Computed values

[PBEsol ΔSCF on r2SCAN+rVV10 geometries] a-Al₂O₃ with OH coverage of 7.2 nm⁻², surface O atom (bonded to 3 Al; accepting an H bond from O; 2.9 Å below the adsorbate-free surface's top heavy atom) beside intact adsorbed AlMe3, adsorbed at an areal density of 0.90/nm² (remark: its lab check passed, but had no case like this; one small patch, and a learned potential made the glass; the surface is metastable, as it has a lower form; at best metastable, as a reacted form is lower; a bond of the surface opens): O 1s BE (vs. E_vac of the adsorbate-free surface, one-point calibration to experiment) = 536.04 eV, O 1s BE shift from the substrate signal = 0.00 eV
[PBEsol ΔSCF on r2SCAN+rVV10 geometries] (101) face of alpha-cristobalite SiO₂ carrying 4.9 hydroxyls per square nanometre as single silanols, surface O atom (bonded to Si, and to Hf of the adsorbate; 0.4 Å below the adsorbate-free surface's top heavy atom) beside the adsorbed product of the step O-Hf(C5H5)(NMe2)2* + H2O → O-Hf(NMe2)2(OH)* + CpH (earlier: HfCp(NMe2)3 binds at O-H and loses NMe2 as HNMe2), adsorbed at an areal density of 0.61/nm² (remark: its lab check passed, but had no case like this; the product may have lower forms): O 1s BE (vs. E_vac of the adsorbate-free surface, one-point calibration to experiment) = 536.97 eV, O 1s BE shift from the substrate signal = -0.97 eV
[HSE06 ΔSCF on r2SCAN+rVV10 geometries] clean surface of InGaZnO₄ in the amorphous phase, O atom (in CHO2; bonded to C, and to Zn of the surface) of reacted HCOOH (split into CHO2 (on In and Zn) and H (on O)), adsorbed at an areal density of 0.86/nm² (remark: its lab check passed, but had no case like this; one small patch, and a learned potential made the glass; other products may be lower): O 1s BE (vs. E_vac of the adsorbate-free surface, one-point calibration to experiment) = 538.28 eV, O 1s BE shift from the substrate signal = 2.24 eV
[r2SCAN ΔSCF on r2SCAN+rVV10 geometries] bare m-HfO₂(001) surface, surface O atom (bonded to 2 Hf, and to C of the adsorbate; level with the adsorbate-free surface's top heavy atom) beside intact adsorbed acetic acid, adsorbed at an areal density of 0.95/nm² (remark: its lab check passed, but had no case like this; the surface is metastable, as it has a lower form; at best metastable, as a reacted form is lower; a bond of the surface opens): O 1s BE (vs. E_vac of the adsorbate-free surface, one-point calibration to experiment) = 537.35 eV, O 1s BE shift from the substrate signal = 1.30 eV, O 1s BE shift from the substrate line (initial-state part only) = 0.63 eV, final-state contribution to the O 1s core-level shift relative to the substrate peak = 0.67 eV
[RPBE ΔSCF on r2SCAN+rVV10 geometries] clean W(110), O atom (bonded to 3 W of the surface) of adsorbed atomic O, adsorbed at an areal density of 0.88/nm² (remark: its lab check passed, but had no case like this): BE(O 1s) relative to the Fermi edge with single-line experimental calibration = 530.62 eV
[r2SCAN ΔSCF] TiN(001)/a-Al₂O₃/TiN(001) stack with 5.2 extra O atoms per nm², O atom (bonded to 2 Al at 1.83 to 1.91 Å and 1 Y at 2.26 Å; bonded to the added Y; 4.2 Å into the amorphous Al2O3 from the electrode's outer plane) at Y on Al's site (3.6 Å into the amorphous Al2O3 from the electrode's outer plane) in a stack (remark: atoms' shifts narrowly missed their lab check; one small model of the interface; the stack has a lower, rebuilt form; includes a wider rearrangement of the stack; atoms move off their sites; the oxide's binding energies are probably too high): O 1s XPS peak position in binding energy (EF = 0, calibrated to one measured peak) = 529.95 eV
[r2SCAN ΔSCF on r2SCAN+rVV10 geometries] bare Mo(110), O atom (in MoO2; bonded to Mo, and to 2 Mo of the surface) of the adsorbed product of the step MoO2Cl* → MoO2* + Cl* (earlier: MoO2Cl2 dissociates at its bond to Cl), coverage 0.89 per nm² (remark: its lab check passed, but had no case like this; the product may have lower forms): BE(O 1s) relative to the Fermi edge with single-line experimental calibration = 530.21 eV
[r2SCAN ΔSCF on r2SCAN+rVV10 geometries] clean TiN(100) slab, O atom (bonded to C; O-C 1.14 Å) of intact adsorbed W(CO)6, adsorbed at an areal density of 0.86/nm² (remark: its lab check passed, but had no case like this; a charge-transfer final state, so the main line may lie higher): BE(O 1s) relative to the Fermi edge with single-line experimental calibration = 533.58 eV
[PBEsol ΔSCF on r2SCAN+rVV10 geometries] clean (010)-oriented NiSi surface (Pnma convention, b shorter than a and c), O atom (bonded to N, and to Si of the surface) of intact adsorbed N2O, adsorbed at an areal density of 0.89/nm² (remark: its lab check passed, but had no case like this; the thin slab distorts; the surface is metastable, as it has a lower form; at best metastable, as a reacted form is lower; a bond of the surface opens): BE(O 1s) relative to the Fermi edge with single-line experimental calibration = 531.24 eV
[r2SCAN ΔSCF on r2SCAN+rVV10 geometries] H-covered Si(100)-p(2×1) with all dimers doubly occupied (one H per dimer Si), O atom (in C4H9O; bonded to C, and to Si of the surface) of reacted butanal (turned into C4H9O (with H from the slab, on Si)), adsorbed at an areal density of 0.85/nm² (remark: other products may be lower): O 1s BE (vs. E_vac of the adsorbate-free surface, one-point calibration to experiment) = 536.18 eV
[PBEsol ΔSCF on r2SCAN+rVV10 geometries] hydroxyl-terminated wurtzite ZnO(0001) with bridging OH at a surface density of 5.6 nm⁻², O atom (in C2H6GaO; bonded to H and Ga, and to Zn of the surface) of the adsorbed product of the step O-GaEt2* + H2O → O-GaEt(OH)* + C2H6 (earlier: GaEt3 binds at O-H and loses Et as C2H6), adsorbed at an areal density of 0.92/nm² (remark: its lab check passed, but had no case like this; the slab has an unscreened polarization field; the slab's own field lowers the top's lines by roughly 0.2 eV against the substrate's; the product may have lower forms): O 1s BE (vs. E_vac of the adsorbate-free surface, one-point calibration to experiment) = 535.00 eV, O 1s BE shift from the substrate signal = 1.47 eV
[r2SCAN ΔSCF on r2SCAN+rVV10 geometries] clean NiAl(110) slab, O atom (bonded to C and Ti, and to Al of the surface; one of 3 alike) of intact adsorbed Ti(OMe)4, adsorbed at an areal density of 1.08/nm² (remark: its lab check passed, but had no case like this): BE(O 1s) relative to the Fermi edge with single-line experimental calibration = 531.82 eV
[RPBE ΔSCF on r2SCAN+rVV10 geometries] Ir(111)-(2×2)-O (θ = 1/4, fcc sites), O atom (in OH; bonded to H, and to Ir of the surface) of reacted EtCOOH (split into C3H5O (on Ir and O) and OH (on Ir)), adsorbed at an areal density of 0.98/nm² (remark: its lab check passed, but had no case like this; other products may be lower): BE(O 1s) relative to the Fermi edge with single-line experimental calibration = 529.69 eV
[r2SCAN ΔSCF] (010)-oriented monoclinic HfO₂ between two (001)-oriented TiN electrodes with O added at an areal density of 3.7 nm⁻², O atom (bonded to 4 Hf at 2.12 to 2.33 Å; 2.5 Å from the defect's centre; 4.3 Å into the monoclinic HfO2(010) from the electrode's outer plane) at an O vacancy (2.0 Å into the monoclinic HfO2(010) from the electrode's outer plane) in a stack (remark: atoms' shifts narrowly missed their lab check; one small model of the interface; a lower structure may be missing; the oxide's binding energies are probably too high): O 1s XPS peak position in binding energy (EF = 0, calibrated to one measured peak) = 531.06 eV
[HSE06 ΔSCF on r2SCAN+rVV10 geometries] MgO(111) (hydroxylated, bridging OH: 13.1 nm⁻²): O 1s binding energy (interior line, about 3 Å deep, referenced to the vacuum level, calibrated to one measured line) = 532.09 eV
[r2SCAN ΔSCF on r2SCAN+rVV10 geometries] bare Rh(111), O atom (bonded to H, and to 3 Rh of the surface) of intact adsorbed OH, coverage 1.01 per nm²: BE(O 1s) relative to the Fermi edge with single-line experimental calibration = 531.28 eV
[RPBE ΔSCF on r2SCAN+rVV10 geometries] bare Ru(0001), O atom (in C9H10O3Ru; bonded to C and Ru) of reacted tricarbonyl(2,3-dimethylbutadiene)ruthenium (split into C8H10O2Ru (on Ru) and CO (on Ru)), coverage 0.99 per nm² (remark: its lab check passed, but had no case like this; other products may be lower): BE(O 1s) relative to the Fermi edge with single-line experimental calibration = 530.57 eV